* monoclinic Cs$_{3}$PSeS$_{2}$ (#8), Cm chemical order, 67% hetero-pairs: hybrid DFT (HSE06) calculated electronic band gap 3.19 eV
* tetragonal Al$_{2}$CaTe$_{4}$ (#97), +3% biaxial strain parallel to (110): CAM-B3LYP calculated electronic band gap 4.64 eV
* monoclinic C$_{7}$H$_{3}$F$_{2}$As (#11), under 4 GPa: HSE12s calculated electronic band gap 2.48 eV
* BaSrNi6 (R-3m), at 2 GPa: MS1 calculated electronic band gap 0.00 eV
* C28H22O2S4 (P21/c), at 2 GPa: HSE06+D3(BJ) calculated electronic band gap 1.59 eV
* La12PdAuIn4 (P-62m): DFT (PBEsol) calculated electronic band gap 0.00 eV
* monoclinic HgZn$_{2}$CdSe$_{3}$Te (#9): SCAN0 calculated electronic band gap 1.92 eV
* orthorhombic SrO$_{2}$ (#62): DFT-LDA calculated electronic band gap 2.38 eV
* orthorhombic MnCoFe (#62), +2% [010] uniaxial strain, lateral dimensions fixed: TM calculated electronic band gap 0.00 eV
* InAs (P63/mmc): SCAN+rVV10 calculated electronic band gap 0.00 eV [lab value: InAs (zinc blende, F-43m): band gap 0.36 eV]
* tetragonal Cu$_{2}$Y$_{2}$Li (#127), under 8 GPa: AM05 calculated electronic band gap 0.00 eV
* Sc3GeN (Pm-3m), at 3 GPa: DFT (r2SCAN) calculated electronic band gap 0.00 eV